First-principles data

Task: estimate the HSE06 result for the (100) Nb₃MoCN₂ surface (#71) (10.9 Å film).
Answer: calculated VBM–CBM gap 0.00 eV

Task: estimate the r²SCAN+D3(BJ) result for a phosphorus-on-sulfur substitution (site 4 of 4) in Ta₂WVS₈ (#187) (1 in 24).
Answer: cell parameter a 3.259 Å, lattice parameter c 24.34 Å, mean dopant-site bond length (CN = 3) 2.417 Å and atomic volume change ΔΩ/Ω0 0.066 %

Task: estimate the HSE06 result for Cu₂C₃S₃ (#2).
Answer: density of states within about 0.4 eV of the Fermi energy 0.126 states/eV per atom, G_VRH 22.56 GPa, VRH Young's modulus 59.17 GPa and Hill-averaged Poisson ratio 0.311

Task: estimate the PBEsol result for a slab model of the (001) surface of PtCu₂ (about 11 Å thick, with Ag for the outermost Cu).
Answer: calculated VBM–CBM gap 0.00 eV

Task: estimate the AM05 result for BaCu2O2 (I41/amd).
Answer: calculated largest energy gap near the Fermi level 1.378 eV and calculated energy gap between occupied and unoccupied states 1.378 eV

Q: What does r2SCAN give for a neutral Pt vacancy (site 1 of 5) in Pt5Pd7 (Cm) (36-atom cell)?
A: The mean radial displacement of the defect's first coordination shell (positive outward) is -0.062 Å and the maximum atomic displacement in the host lattice is 0.105 Å.

Q: What does HSE06 give for a slab model of the (001) surface of La₂Au₄Ag₃ (about 7 Å thick (on the ordered crystal's own axes), with Pt for the outermost Au)?
A: The calculated VBM–CBM gap is 0.00 eV.

Q: What does vdW-DF give for an aluminum-on-germanium substitution (site 2 of 5) in Ge₅Si (#4) (1 in 20) (remark: doubtful: it includes the strain energy of another functional's geometry)?
A: The ΔE_sub is -0.10 eV.

Q: What does r²SCAN+rVV10 give for Hf₅S₈Se₂ (#12)?
A: The volume per atom is 23.0 A^3/atom.

Q: What does vdW-DF-cx give for the (10-10) surface of MgYZn (P-62m) (19.3 Å film)?
A: The E_vac − EF is 2.43 eV.

Task: estimate the LDA result for a manganese-on-iron substitution in BaFe₂C₂ (#139) (1 in 10).
Answer: density of states within about 0.4 eV of the Fermi energy 0.761 states/eV per atom

Task: estimate the OFR2 result for a tungsten-on-zirconium substitution in ZrPd₇As₂ (#139) (1 in 5) (remark: doubtful: it includes the strain energy of another functional's geometry).
Answer: ΔE_sub 3.85 eV

Task: estimate the r2SCAN result for the (100) SrAu₂ZnGa surface (#119) (8.6 Å film).
Answer: surface formation energy 0.90 J m-2

Task: estimate the rigid-ion Morse (force field) result for Ti2GeO6 (P42/mnm).
Answer: single-crystal elastic constant C44 143.8 GPa, Hill-averaged Poisson ratio 0.257, longitudinal acoustic velocity (polycrystalline average) 9.460 km/s, aggregate shear-wave velocity VS 5.409 km/s and θD from elastic constants 827.8 K

Q: What does HSEsol give for the (100) Au₃Sn₄ surface (#12) (7.5 Å film)?
A: The calculated VBM–CBM gap is 0.00 eV.

Task: estimate the HSE06 result for a neutral rubidium vacancy in Rb₂NaRhBr₆ (#164) (30-atom cell).
Answer: net spin magnetisation per cell 1 μB and largest single-site spin moment (m_max) 0.237 μB

Q: What does HSE06 give for the (110) TaNbSi surface (#69) (6.6 Å film)?
A: The E_vac − EF is 4.02 eV.

Task: estimate the HSE06 result for a nickel-on-gold substitution (site 2 of 3) in Y₂Au₄ZnGa₃ (#21) (1 in 12).
Answer: density of states within about 0.4 eV of the Fermi energy 0.401 states/eV per atom

Q: What does r²SCAN+SOC give for a neutral Pt vacancy (next to 5 Al, 3 Cu and 3 Pt) in Pt4Cu3Al3 (P3m1) (30-atom cell)?
A: The density of states within about 0.4 eV of the Fermi energy is 0.362 states/eV per atom.

Q: What does r2SCAN give for the (11-20) Ru₂Ni₂Cu₃ surface (#160) (3.9 Å film) (remark: doubtful)?
A: The net spin moment is 0.68 μB/atom.

Task: estimate the r2SCAN result for BaCaSr₂Cd₄ (#6).
Answer: volume per atom 38.3 A^3/atom

Task: estimate the r²SCAN-L result for Ba2SrCaSe2S2 (P2/m) (remark: doubtful: it includes the strain energy of another functional's geometry).
Answer: ΔEf -2.28 eV/atom

Q: What does PBEsol give for BaSrMgS₂I₂ (#107)?
A: The directionally averaged hole effective mass (harmonic mean) is 0.799 m0, the G_VRH is 19.23 GPa, the VRH Young's modulus is 49.12 GPa, the highest Γ-point phonon frequency of the simulation cell is 383.1 1/cm, the enthalpy of mixing ΔH_mix from the I4/mmm end members Ba₂MgS₂I₂ and Sr₂MgS₂I₂ is 0.953 meV per atom and the Hill-averaged Poisson ratio is 0.278.

Task: estimate the r²SCAN+D3(BJ)-ATM result for the (010) Mg₂CdO₃ surface (#9) (10.1 Å film).
Answer: ionization potential (IP) 5.67 eV